1. WPdNi2Ge2 (tungsten palladium nickel germanide) (#99): MACE-MPA-0 (machine-learned potential) min. optical phonon freq. at Γ (imag. as negative) 79.59 cm^-1